Calculated properties

## TcCuF6 [R-3, rhombohedral], +1.5% biaxial strain in the (0001) plane, other dimensions held
AM05 results
remark: doubtful: the average over energy may be far from the value at the Fermi level itself, and can even change the other way
mean density of states in a window of roughly ±0.2 eV centred on E_F: 1.544 states/eV per atom

## 1T-niobium disulfide [P-3m1, trigonal]
r²SCAN+D3(BJ) results
mean density of states in a window of roughly ±0.2 eV centred on E_F: 0.606 states/eV per atom
⟨v_F⟩: 4.475 10⁵ m/s
Hill-averaged shear modulus G_H: 33.34 GPa
Hill-averaged Young's modulus: 81.09 GPa
total energy with respect to the R3m structure: 25.70 meV per atom
Hill-averaged Poisson ratio: 0.216

## Co5CuAl4 [P4/mmm, tetragonal], at 2.5 GPa
r²SCAN+rVV10 results
mean density of states in a window of roughly ±0.2 eV centred on E_F: 0.566 states/eV per atom
degree of spin polarisation around E_F: -53.99 %
maximum local spin moment: 1.020 μB

## IrMn7 [Fm-3m, cubic], +0.5% uniaxial strain along [001]
r²SCAN results
mean density of states in a window of roughly ±0.2 eV centred on E_F: 0.730 states/eV per atom
degree of spin polarisation around E_F: -44.04 %
maximum local spin moment: 3.805 μB

## YCr2Si2 [I4/mmm, tetragonal]
PBEsol results
mean density of states in a window of roughly ±0.2 eV centred on E_F: 0.440 states/eV per atom
maximum local spin moment: 1.855 μB

## TiRuIr2Si5 [P3m1, trigonal]
r²SCAN results
mean density of states in a window of roughly ±0.2 eV centred on E_F: 0.406 states/eV per atom

## Mg3Y4Sn [R-3m]
PBEsol results
mean density of states in a window of roughly ±0.2 eV centred on E_F: 0.772 states/eV per atom

## C15 ZrCo2
PBEsol results
mean density of states in a window of roughly ±0.2 eV centred on E_F: 1.238 states/eV per atom
Hill-averaged shear modulus G_H: 96.99 GPa
Hill-averaged Young's modulus: 251.6 GPa
elastic stiffness constant C11: 310.3 GPa
elastic stiffness constant C12: 154.8 GPa
elastic stiffness constant C44: 112.5 GPa
experimental value: C11 233 GPa

## ZrTa4Mo [Amm2, orthorhombic]
LAK results
mean density of states in a window of roughly ±0.2 eV centred on E_F: 1.233 states/eV per atom

## YFeIrSi2 [I-4m2], -2% biaxial strain in the (001) plane
optB88-vdW results
mean density of states in a window of roughly ±0.2 eV centred on E_F: 0.504 states/eV per atom

## Heusler HfCo2Sn [Fm-3m]
rSCAN results
mean density of states in a window of roughly ±0.2 eV centred on E_F: 0.181 states/eV per atom
⟨v_F⟩: 5.462 10⁵ m/s
degree of spin polarisation around E_F: 99.52 %
maximum local spin moment: 1.182 μB

## Pb2SnHg2Se5 [R3m, rhombohedral]
HSE06 results
mean density of states in a window of roughly ±0.2 eV centred on E_F: 0.075 states/eV per atom

## NbSi2 (niobium disilicide) [P6/mmm, hexagonal]
r²SCAN+rVV10 results
remark: doubtful
mean density of states in a window of roughly ±0.2 eV centred on E_F: 0.586 states/eV per atom
⟨v_F⟩: 6.797 10⁵ m/s

## MnRu3Al2 [P4/mmm, tetragonal]
OFR2 results
remark: not the ground state
mean density of states in a window of roughly ±0.2 eV centred on E_F: 0.559 states/eV per atom
degree of spin polarisation around E_F: 19.04 %
maximum local spin moment: 2.609 μB

## Ga4NAs2Sb [R3m, rhombohedral]
LDA results
mean density of states in a window of roughly ±0.2 eV centred on E_F: 0.091 states/eV per atom

## VRuCoIn [P4mm, tetragonal]
mBEEF results
mean density of states in a window of roughly ±0.2 eV centred on E_F: 0.513 states/eV per atom
⟨v_F⟩: 2.189 10⁵ m/s
degree of spin polarisation around E_F: 79.41 %
maximum local spin moment: 1.421 μB

## Y3IrAl3SnGe [P-6, hexagonal], -0.75% uniaxial strain along [11-20]
PBEsol results
mean density of states in a window of roughly ±0.2 eV centred on E_F: 0.258 states/eV per atom
strain energy per atom: 0.471 meV per atom
uniaxial stress (tension positive): -1.012 GPa

## Co4PdSi5 [P4/m, tetragonal]
r²SCAN results
mean density of states in a window of roughly ±0.2 eV centred on E_F: 0.428 states/eV per atom
degree of spin polarisation around E_F: -19.26 %
maximum local spin moment: 0.515 μB

## Co3GeSi [Cmcm], -2.4% biaxial strain in the (001) plane, other dimensions held
PBEsol results
mean density of states in a window of roughly ±0.2 eV centred on E_F: 0.546 states/eV per atom
degree of spin polarisation around E_F: -4.46 %
maximum local spin moment: 0.575 μB
mean biaxial stress (tension positive): -12.32 GPa

## CoPd5 [R32, rhombohedral], -3% biaxial strain in the (0001) plane, other dimensions held
r²SCAN results
mean density of states in a window of roughly ±0.2 eV centred on E_F: 1.001 states/eV per atom
degree of spin polarisation around E_F: -61.88 %
maximum local spin moment: 2.329 μB
mean biaxial stress (tension positive): -15.20 GPa

## NiAu3In [I4mm], at 10 GPa
r²SCAN results
mean density of states in a window of roughly ±0.2 eV centred on E_F: 0.453 states/eV per atom

## Co2Rh3Al4 [Pmmm, orthorhombic]
r²SCAN results
mean density of states in a window of roughly ±0.2 eV centred on E_F: 0.484 states/eV per atom
degree of spin polarisation around E_F: -40.56 %
maximum local spin moment: 2.160 μB

## CaMnO3 [Pm-3m]
PBEsol+SOC results
remark: not the ground state
mean density of states in a window of roughly ±0.2 eV centred on E_F: 0.450 states/eV per atom
maximum local spin moment: 2.566 μB
magnitude of the largest atomic orbital magnetic moment: 0.032 μB
experimental value: CaMnO3 (perovskite, Pnma): ordered moment 2.7 μB (for Mn, 97% of Mn as Mn4+)

## cubic niobium-tin, +3% biaxial strain in the (001) plane, other dimensions held
PBEsol results
mean density of states in a window of roughly ±0.2 eV centred on E_F: 1.349 states/eV per atom
mean biaxial stress (tension positive): 9.925 GPa